According to transition-state theory on PBEsol with r2SCAN+rVV10's prefactor, one molybdenum atom adsorbed on a 1T-phase SnS₂ monolayer (remark: the same calculation in r2SCAN+rVV10 missed its lab check on barriers; assumes that the spin changes freely along the path) has a per-path rate constant for hopping in the lowest-barrier direction at 25 °C of 3.3e-17 s⁻¹, a per-path rate constant for hopping in the lowest-barrier direction at 100 °C of 2.8e-11 s⁻¹, a per-path rate constant for hopping in the lowest-barrier direction at 250 °C of 0.00016 s⁻¹ and a per-path rate constant for hopping in the lowest-barrier direction at 400 °C of 0.92 s⁻¹.
At the transition-state theory on r2SCAN+rVV10 level, an isolated Mg adatom on the bare InAs(110) surface (remark: this method missed its lab check on barriers; the adatom is metastable, as it's lower once it enters or rearranges the surface) shows a per-path rate constant for hopping in the lowest-barrier direction at 25 °C of 8.7 s⁻¹, a per-path rate constant for hopping in the lowest-barrier direction at 100 °C of 2000 s⁻¹, a per-path rate constant for hopping in the lowest-barrier direction at 250 °C of 1e+06 s⁻¹ and a per-path rate constant for hopping in the lowest-barrier direction at 400 °C of 3.2e+07 s⁻¹.
According to transition-state theory on r2SCAN+rVV10, an isolated Ru adatom on Ta(110) with 25% Pb in the top layer (remark: not checked against measurements; the search for paths was incomplete; a saddle lies slightly off the traced path; probably depends on the cell's size; the added element's arrangement is assumed) has a per-path rate constant for hopping in the lowest-barrier direction at 25 °C of 1.7e-14 s⁻¹, a per-path rate constant for hopping in the lowest-barrier direction at 100 °C of 3.1e-09 s⁻¹, a per-path rate constant for hopping in the lowest-barrier direction at 250 °C of 0.0031 s⁻¹ and a per-path rate constant for hopping in the lowest-barrier direction at 400 °C of 6.5 s⁻¹.
At the transition-state theory on RPBE with r2SCAN+rVV10's prefactor level, an isolated Al adatom on Zn(0001) (remark: the same calculation in r2SCAN+rVV10 missed its lab check on barriers; the search for paths was incomplete; a saddle lies slightly off the traced path; only a scale, as the barrier is under 3 kT) shows a per-path rate constant for hopping in the lowest-barrier direction at 25 °C of 1.3e+12 s⁻¹, a per-path rate constant for hopping in the lowest-barrier direction at 100 °C of 1.5e+12 s⁻¹, a per-path rate constant for hopping in the lowest-barrier direction at 250 °C of 1.7e+12 s⁻¹ and a per-path rate constant for hopping in the lowest-barrier direction at 400 °C of 1.9e+12 s⁻¹.
According to transition-state theory on PBEsol with r2SCAN+rVV10's prefactor, a lone W adatom on an Zr-doped W(110) surface (1/4 of top-layer sites substituted) (remark: not checked against measurements; the added element's arrangement is assumed) has a per-path rate constant for hopping in the lowest-barrier direction at 25 °C of 1.4e-29 s⁻¹, a per-path rate constant for hopping in the lowest-barrier direction at 100 °C of 3e-21 s⁻¹, a per-path rate constant for hopping in the lowest-barrier direction at 250 °C of 9.4e-12 s⁻¹ and a per-path rate constant for hopping in the lowest-barrier direction at 400 °C of 1.7e-06 s⁻¹.
At the transition-state theory on rev-vdW-DF2 with r2SCAN+rVV10's prefactor level, a single Zn adatom on bare TaC(100) (remark: the same calculation in r2SCAN+rVV10 missed its lab check on barriers; only a scale, as the barrier is under 3 kT) shows a per-path rate constant for hopping in the lowest-barrier direction at 25 °C of 3e+11 s⁻¹, a per-path rate constant for hopping in the lowest-barrier direction at 100 °C of 3.9e+11 s⁻¹, a per-path rate constant for hopping in the lowest-barrier direction at 250 °C of 5.1e+11 s⁻¹ and a per-path rate constant for hopping in the lowest-barrier direction at 400 °C of 6e+11 s⁻¹.
At the transition-state theory on r2SCAN+rVV10 level, a single Pd adatom on Pt(100) (remark: this method missed its lab check on barriers) shows a per-path rate constant for hopping in the lowest-barrier direction at 25 °C of 0.010 s⁻¹, a per-path rate constant for hopping in the lowest-barrier direction at 100 °C of 7.9 s⁻¹, a per-path rate constant for hopping in the lowest-barrier direction at 250 °C of 16000 s⁻¹ and a per-path rate constant for hopping in the lowest-barrier direction at 400 °C of 1.1e+06 s⁻¹.
According to transition-state theory on rev-vdW-DF2 with r2SCAN+rVV10's prefactor, one platinum atom adsorbed on a 1T-phase PtSe₂ monolayer (remark: the same calculation in r2SCAN+rVV10 missed its lab check on barriers) has a per-path rate constant for hopping in the lowest-barrier direction at 25 °C of 4.6e+10 s⁻¹.
At the transition-state theory on rev-vdW-DF2 with r2SCAN+rVV10's prefactor level, a single Cr atom adsorbed on the H-passivated Si(100)-2×1 surface with one H per dimer atom (remark: the same calculation in r2SCAN+rVV10 missed its lab check on barriers; the adatom is metastable, as it's lower once it enters or rearranges the surface; it lies within the top layers, so is no ordinary adatom; assumes that the spin changes freely along the path) shows a per-path rate constant for hopping in the lowest-barrier direction at 25 °C of 8700 s⁻¹, a per-path rate constant for hopping in the lowest-barrier direction at 100 °C of 490000 s⁻¹, a per-path rate constant for hopping in the lowest-barrier direction at 250 °C of 4.8e+07 s⁻¹ and a per-path rate constant for hopping in the lowest-barrier direction at 400 °C of 6.1e+08 s⁻¹.
At the transition-state theory on PBEsol level, an isolated Nb adatom on Rh(111) (remark: the same calculation in r2SCAN+rVV10 missed its lab check on barriers) shows a per-path rate constant for hopping in the lowest-barrier direction at 25 °C of 680000 s⁻¹, a per-path rate constant for hopping in the lowest-barrier direction at 100 °C of 1.5e+07 s⁻¹, a per-path rate constant for hopping in the lowest-barrier direction at 250 °C of 4.8e+08 s⁻¹ and a per-path rate constant for hopping in the lowest-barrier direction at 400 °C of 3.3e+09 s⁻¹.
At the transition-state theory on HSE06//r2SCAN+rVV10 with r2SCAN+rVV10's prefactor level, a single Mn adatom on single-layer WSe₂ with its in-plane lattice constant expanded by 3% in both directions (remark: the same calculation in r2SCAN+rVV10 missed its lab check on barriers) shows a per-path rate constant for hopping in the lowest-barrier direction at 25 °C of 3.1e+08 s⁻¹, a per-path rate constant for hopping in the lowest-barrier direction at 100 °C of 2e+09 s⁻¹, a per-path rate constant for hopping in the lowest-barrier direction at 250 °C of 1.8e+10 s⁻¹ and a per-path rate constant for hopping in the lowest-barrier direction at 400 °C of 5.9e+10 s⁻¹.
At the transition-state theory on PBEsol level, a single Sn adatom on Pd(111) (remark: the same calculation in r2SCAN+rVV10 missed its lab check on barriers) shows a per-path rate constant for hopping in the lowest-barrier direction at 25 °C of 8.7e+09 s⁻¹, a per-path rate constant for hopping in the lowest-barrier direction at 100 °C of 2.5e+10 s⁻¹ and a per-path rate constant for hopping in the lowest-barrier direction at 250 °C of 8.6e+10 s⁻¹.
According to transition-state theory on PBEsol with r2SCAN+rVV10's prefactor, a single aluminum adatom on copper (111) subjected to 1.5% in-plane biaxial compression (remark: not checked against measurements; only a scale, as the barrier is under 3 kT) has a per-path rate constant for hopping in the lowest-barrier direction at 25 °C of 4.3e+11 s⁻¹, a per-path rate constant for hopping in the lowest-barrier direction at 100 °C of 6.1e+11 s⁻¹, a per-path rate constant for hopping in the lowest-barrier direction at 250 °C of 9.2e+11 s⁻¹ and a per-path rate constant for hopping in the lowest-barrier direction at 400 °C of 1.2e+12 s⁻¹.
At the transition-state theory on PBEsol with r2SCAN+rVV10's prefactor level, a single Zn adatom on Mo(211) (remark: the same calculation in r2SCAN+rVV10 missed its lab check on barriers) shows a per-path rate constant for hopping in the lowest-barrier direction at 25 °C of 9.4e+06 s⁻¹, a per-path rate constant for hopping in the lowest-barrier direction at 100 °C of 1.1e+08 s⁻¹, a per-path rate constant for hopping in the lowest-barrier direction at 250 °C of 2e+09 s⁻¹ and a per-path rate constant for hopping in the lowest-barrier direction at 400 °C of 9.6e+09 s⁻¹.
According to transition-state theory on HSE06//r2SCAN+rVV10, a single Au adatom on single-layer WS₂ with its in-plane lattice constant expanded by 1.5% in both directions (remark: the same calculation in r2SCAN+rVV10 missed its lab check on barriers; the prefactor is assumed, and may be tenfold off; only a scale, as the barrier is under 3 kT) has a per-path rate constant for hopping in the lowest-barrier direction at 100 °C of 5e+11 s⁻¹, a per-path rate constant for hopping in the lowest-barrier direction at 250 °C of 1.5e+12 s⁻¹ and a per-path rate constant for hopping in the lowest-barrier direction at 400 °C of 3.1e+12 s⁻¹.
At the transition-state theory on RPBE with PBEsol's prefactor level, an isolated W adatom on Ru(0001) with 25% Cr in the top layer (remark: not checked against measurements; the added element's arrangement is assumed) shows a per-path rate constant for hopping in the lowest-barrier direction at 25 °C of 0.0043 s⁻¹, a per-path rate constant for hopping in the lowest-barrier direction at 100 °C of 4.0 s⁻¹, a per-path rate constant for hopping in the lowest-barrier direction at 250 °C of 9700 s⁻¹ and a per-path rate constant for hopping in the lowest-barrier direction at 400 °C of 730000 s⁻¹.